First-principles data

RuAs2O6 (P-31m, No. 162) by r2SCAN meta-GGA → ion-clamped dielectric constant 6.62, min. optical phonon freq. (Γ point) 183 cm^-1, frequency of the highest optical mode at the Γ point (LO–TO splitting included) 748 cm^-1
Si(OH)F3 (Pc, No. 7) by r²SCAN+rVV10 → ΔHf -2.75 eV per atom
Ga2SiO5 (P-1, No. 2) by r2SCAN meta-GGA → electron density-of-states effective mass 0.35 m_0, lightest principal electron mass 0.34 m_0, largest principal value of the conduction-band effective mass tensor 0.38 m_0, energy separation to the next conduction band at the CBM 1.87 eV, hole DOS mass 4.82 m_0, smallest principal effective mass of holes 2.15 m_0
LiMg2O2 (R-3m) by r²SCAN+rVV10 → transparency bandwidth above the lowest plasmon energy 0.21 eV, hyperbolic bandwidth 0.48 eV, chroma C* 20, CIELAB lightness 71, a* value -1, color coordinate b* 20
Ba2La2MgW2O12 (R-3, No. 148) by r2SCAN meta-GGA → ΔHf -3.13 eV per atom
CsNaO (Pnma, No. 62) by r²SCAN+rVV10 → volumetric mass density 4.43 g/cc, cohesive energy 2.81 eV per atom
KPdH4 (P4/mmm, No. 123) by r2SCAN meta-GGA → ΔHf -0.20 eV per atom
SrSnGe2 (P4/mmm, No. 123) by DFT (PBEsol) → V/N 23.3 Å3/atom
Ta3Nb3BeSn2 (P-62m), element: Sn by PBEsol, harmonic → Sn RMS thermal displacement per Cartesian direction at 298 K from PBEsol 0.067 Å
Rb2AgBi (P6_3/mmc, No. 194) by r²SCAN+rVV10 → V/N 36.9 Å3/atom
ReO3-type WO3 by r²SCAN, of the electrons alone, at long wavelengths → refractive index (RI) 2.800, birefringence magnitude 0.000 [lab value: WO3 (P21/c): refractive index 2.3, size of the birefringence 0.42 (single crystal, 298 K, maximum birefringence, modified Chaulnes method)]
Cs2AgInCl6 double perovskite (Fm-3m) by HSE06 hybrid DFT → computed bandgap energy 2.37 eV